## alpha-Al2O3 (space group R-3c), La on Al's site next to a vacancy of O, net spin 0 μB at charge +2 and 1 μB at charge +1, in a metastable form at charge +2
HISS results
remark: such values missed their lab check
relaxation energy (charge +2, from the geometry of charge +1): 1.53 eV
Huang Rhys factor (charge +2, from the geometry of charge +1): 30
effective phonon energy (charge +2, along the +2/+1 configuration coordinate): 42 meV
relaxation energy (charge +1, from the geometry of charge +2): 1.52 eV
Huang Rhys factor (charge +1, from the geometry of charge +2): 30
effective phonon energy (charge +1, along the +2/+1 configuration coordinate): 43 meV

## zinc-blende GaAs (space group F-43m), Rh on Ga's site, net spin 2 μB at charge 0 and 3 μB at charge -1
HSE06 results
remark: the spin is unsure; such values missed their lab check
relaxation energy (charge 0, from the geometry of charge -1): 0.14 eV
Huang Rhys factor (charge 0, from the geometry of charge -1): 10
effective phonon energy (charge 0, along the 0/-1 configuration coordinate): 13 meV
relaxation energy (charge -1, from the geometry of charge 0): 0.15 eV
Huang Rhys factor (charge -1, from the geometry of charge 0): 11
effective phonon energy (charge -1, along the 0/-1 configuration coordinate): 14 meV

## α-GaN, P dopant on a N site complexed with F in an interstitial position, net spin 1 μB at charge 0 and 0 μB at charge -1
DD-r²SCAN results
remark: one charge is never the lowest (negative U); such values missed their lab check
relaxation energy (charge 0, from the geometry of charge -1): 0.70 eV
Huang Rhys factor (charge 0, from the geometry of charge -1): 18
effective phonon energy (charge 0, along the 0/-1 configuration coordinate): 33 meV
relaxation energy (charge -1, from the geometry of charge 0): 0.99 eV
Huang Rhys factor (charge -1, from the geometry of charge 0): 23
effective phonon energy (charge -1, along the 0/-1 configuration coordinate): 40 meV

## alpha-quartz SiO$_{2}$ (space group P3$_{2}$21), Si vacancy complexed with H in an interstitial position, net spin 0 μB at charge -1 and 1 μB at charge -2
HSE06 results
remark: a lower electronic state was found; one charge is never the lowest (negative U); from an extrapolated curve; such values missed their lab check
relaxation energy (charge -2, from the geometry of charge -1): 4.83 eV

## monoclinic HfO$_{2}$ (space group P2$_{1}$/c), Si dopant on a Hf site complexed with a W dopant on a Hf site, net spin 2 μB at charge -2 and 1 μB at charge -3, in a metastable form at charge -2
r2SCAN results
remark: the pair isn't bound at some charges; one charge would lose its carrier to a band; from an extrapolated curve; such values missed their lab check
relaxation energy (charge -3, from the geometry of charge -2): 0.60 eV
Huang Rhys factor (charge -3, from the geometry of charge -2): 15

## β-Si3N4 (space group P63/m), Hf on Si's site next to a vacancy of N, on the N site with 3 Si neighbours at a mean 1.74 Å, net spin 0 μB at charge -1 and 1 μB at charge -2, in a metastable form at charge -1
HISS results
remark: such values missed their lab check
relaxation energy (charge -1, from the geometry of charge -2): 0.69 eV
Huang Rhys factor (charge -1, from the geometry of charge -2): 13
effective phonon energy (charge -1, along the -1/-2 configuration coordinate): 43 meV
relaxation energy (charge -2, from the geometry of charge -1): 0.67 eV
Huang Rhys factor (charge -2, from the geometry of charge -1): 13
effective phonon energy (charge -2, along the -1/-2 configuration coordinate): 42 meV

## HfZrO4 (space group Pc), Ti on Hf's site, net spin 2 μB at charge +2 and 1 μB at charge +1
HSE06 results
remark: the same atoms are lower as another defect; from an extrapolated curve; such values missed their lab check
relaxation energy (charge +2, from the geometry of charge +1): 1.14 eV
Huang Rhys factor (charge +2, from the geometry of charge +1): 30

## rutile GeO$_{2}$ (space group P4$_{2}$/mnm), Zn dopant on a Ge site, net spin 2 μB at charge 0 and 1 μB at charge -1, in a metastable form at charge 0
HISS results
remark: a lower electronic state was found; such values missed their lab check
relaxation energy (charge 0, from the geometry of charge -1): 1.64 eV
Huang Rhys factor (charge 0, from the geometry of charge -1): 42
effective phonon energy (charge 0, along the 0/-1 configuration coordinate): 35 meV
relaxation energy (charge -1, from the geometry of charge 0): 1.59 eV
Huang Rhys factor (charge -1, from the geometry of charge 0): 42
effective phonon energy (charge -1, along the 0/-1 configuration coordinate): 33 meV